Calculated properties

According to DD-r2SCAN, a palladium substitutional in diamond cubic silicon (ground-state configuration in each charge state) (remark: the spin is unsure) has a lowest principal elastic dipole moment at charge -1 and EF = Ev (positive sign: defect expands the lattice) of -8.3 eV, an elastic dipole P_mid (intermediate eigenvalue, positive for outward expansion of the crystal), charge -1, EF = VBM of -2.4 eV and a largest elastic dipole eigenvalue at charge -1, Fermi energy at the valence-band maximum (positive if the lattice expands) of 7.0 eV.
At the HSE06 hybrid DFT level, a vacancy on the lanthanum sublattice complexed with a vacancy on the oxygen sublattice in rhombohedral lanthanum aluminate (ground-state configuration in each charge state) (remark: rough, as the host's stress is far from linear; the supercell may bias an open shell's anisotropy; not checked against measurements) shows a lowest eigenvalue of the elastic dipole tensor in charge state 0 (positive for lattice expansion) of -3.9 eV, an intermediate principal elastic dipole component, charge 0 (sign convention: positive = expansive) of -0.2 eV and a largest principal value of the elastic dipole tensor in charge state 0 (positive for lattice expansion) of 1.8 eV.
At the HSE06 hybrid DFT level, a fluorine interstitial complexed with a hydrogen interstitial in cubic calcium fluoride (ground-state configuration in each charge state) (remark: the supercell may bias an open shell's anisotropy; not checked against measurements) shows a lowest principal elastic dipole moment at charge +1 and EF = Ev (positive sign: defect expands the lattice) of 5.6 eV, an elastic dipole P_mid (intermediate eigenvalue, positive for outward expansion of the crystal), charge +1, EF = VBM of 8.3 eV and a largest elastic dipole eigenvalue at charge +1, Fermi energy at the valence-band maximum (positive if the lattice expands) of 11.0 eV.
According to DD-r2SCAN, a platinum-for-gallium substitution in wurtzite gallium nitride (ground-state configuration in each charge state) (remark: not checked against measurements) has a lowest principal elastic dipole moment at charge -1 and EF = Ev (positive sign: defect expands the lattice) of 4.9 eV, an elastic dipole P_mid (intermediate eigenvalue, positive for outward expansion of the crystal), charge -1, EF = VBM of 4.9 eV and a largest elastic dipole eigenvalue at charge -1, Fermi energy at the valence-band maximum (positive if the lattice expands) of 16.1 eV.
According to r2SCAN meta-GGA, Au on C's site in C (space group Fd-3m) (in its lowest form at each charge) (remark: the spin is unsure) has a lowest principal elastic dipole moment at charge +1 and EF = Ev (positive sign: defect expands the lattice) of 34.1 eV, an elastic dipole P_mid (intermediate eigenvalue, positive for outward expansion of the crystal), charge +1, EF = VBM of 47.6 eV and a largest elastic dipole eigenvalue at charge +1, Fermi energy at the valence-band maximum (positive if the lattice expands) of 47.6 eV.
At the HSE06 hybrid DFT level, a vacancy on the oxygen sublattice complexed with a vacancy on the oxygen sublattice in baddeleyite-type hafnium oxide (ground-state configuration in each charge state) (remark: not checked against measurements) shows a lowest eigenvalue of the elastic dipole tensor in charge state 0 (positive for lattice expansion) of -4.6 eV, an intermediate principal elastic dipole component, charge 0 (sign convention: positive = expansive) of -1.9 eV and a largest principal value of the elastic dipole tensor in charge state 0 (positive for lattice expansion) of -0.9 eV.
According to r2SCAN meta-GGA, a phosphorus-for-silicon substitution complexed with a vacancy on the silicon sublattice in C54 titanium disilicide (in the lowest-lying minimum on its diffusion path) (remark: a rival form or path lies close; not checked against measurements) has a lowest eigenvalue of the elastic dipole tensor (positive for lattice expansion) of -3.1 eV, a P2, elastic dipole tensor eigenvalue with P1 ≤ P2 ≤ P3 (positive for expansion) of -2.1 eV and a largest eigenvalue of the defect force-dipole tensor (positive when the defect expands the lattice) of -1.0 eV.
At the RPBE level, a platinum-for-titanium substitution in rock-salt titanium nitride (remark: not checked against measurements) shows a lowest eigenvalue of the elastic dipole tensor (positive for lattice expansion) of 10.3 eV, a P2, elastic dipole tensor eigenvalue with P1 ≤ P2 ≤ P3 (positive for expansion) of 10.3 eV and a largest eigenvalue of the defect force-dipole tensor (positive when the defect expands the lattice) of 14.8 eV.
At the HSE06 hybrid DFT level, Sn on Mg's site next to a vacancy of Mg in MgO (space group Fm-3m) (in the lowest form on its migration path) (remark: not checked against measurements) shows a lowest eigenvalue of the elastic dipole tensor in charge state 0 (positive for lattice expansion) of 5.7 eV, an intermediate principal elastic dipole component, charge 0 (sign convention: positive = expansive) of 6.1 eV and a largest principal value of the elastic dipole tensor in charge state 0 (positive for lattice expansion) of 7.8 eV.
At the DD-r2SCAN level, a germanium-for-aluminum substitution complexed with a silicon-for-aluminum substitution in wurtzite aluminum nitride (space group P63mc) (ground-state configuration in each charge state) (remark: not checked against measurements) shows a lowest principal elastic dipole moment at charge -2 and EF = Ev (positive sign: defect expands the lattice) of 9.4 eV, an elastic dipole P_mid (intermediate eigenvalue, positive for outward expansion of the crystal), charge -2, EF = VBM of 15.9 eV and a largest elastic dipole eigenvalue at charge -2, Fermi energy at the valence-band maximum (positive if the lattice expands) of 23.3 eV.
At the r2SCAN meta-GGA level, interstitial As in HfZrO4 (space group Pc) (an ordered alloy, in the lowest form on its migration path) (remark: a rival form or path lies close; not checked against measurements) shows a lowest principal elastic dipole moment at charge -1 and EF = Ev (positive sign: defect expands the lattice) of 21.5 eV, an elastic dipole P_mid (intermediate eigenvalue, positive for outward expansion of the crystal), charge -1, EF = VBM of 34.2 eV and a largest elastic dipole eigenvalue at charge -1, Fermi energy at the valence-band maximum (positive if the lattice expands) of 38.1 eV.
According to HSE06 hybrid DFT, a germanium-for-zirconium substitution complexed with an oxygen interstitial in m-zirconia (ground-state configuration in each charge state) (remark: not checked against measurements) has a lowest principal elastic dipole moment at charge -2 and EF = Ev (positive sign: defect expands the lattice) of -9.4 eV, an elastic dipole P_mid (intermediate eigenvalue, positive for outward expansion of the crystal), charge -2, EF = VBM of -2.5 eV and a largest elastic dipole eigenvalue at charge -2, Fermi energy at the valence-band maximum (positive if the lattice expands) of 11.6 eV.
At the HSE06 hybrid DFT level, a selenium-for-nitrogen substitution in β-silicon nitride (ground-state configuration in each charge state) (remark: not checked against measurements) shows a lowest principal elastic dipole moment at charge -3 and EF = Ev (positive sign: defect expands the lattice) of -5.7 eV, an elastic dipole P_mid (intermediate eigenvalue, positive for outward expansion of the crystal), charge -3, EF = VBM of 1.1 eV and a largest elastic dipole eigenvalue at charge -3, Fermi energy at the valence-band maximum (positive if the lattice expands) of 24.7 eV.
According to HSE06 hybrid DFT, Ru on Si's site in zinc-blende SiGe (space group F-43m) (an ordered alloy, in its lowest form at each charge) (remark: the same atoms are lower as another defect; not checked against measurements) has a lowest principal elastic dipole moment at charge -1 and EF = Ev (positive sign: defect expands the lattice) of -3.0 eV, an elastic dipole P_mid (intermediate eigenvalue, positive for outward expansion of the crystal), charge -1, EF = VBM of -2.4 eV and a largest elastic dipole eigenvalue at charge -1, Fermi energy at the valence-band maximum (positive if the lattice expands) of 5.0 eV.
According to HSE06 hybrid DFT, a boron-for-carbon substitution complexed with a boron-for-silicon substitution in 4H-silicon carbide (space group P63mc) (ground-state configuration in each charge state) (remark: not checked against measurements) has a lowest eigenvalue of the elastic dipole tensor in charge state 0 (positive for lattice expansion) of -1.7 eV, an intermediate principal elastic dipole component, charge 0 (sign convention: positive = expansive) of 0.3 eV and a largest principal value of the elastic dipole tensor in charge state 0 (positive for lattice expansion) of 1.1 eV.
According to HSE06 hybrid DFT, a gold interstitial in monoclinic gallium oxide (in the lowest-lying minimum on its diffusion path) (remark: not checked against measurements) has a lowest principal elastic dipole moment at charge +1 and EF = Ev (positive sign: defect expands the lattice) of 15.4 eV, an elastic dipole P_mid (intermediate eigenvalue, positive for outward expansion of the crystal), charge +1, EF = VBM of 21.6 eV and a largest elastic dipole eigenvalue at charge +1, Fermi energy at the valence-band maximum (positive if the lattice expands) of 25.7 eV.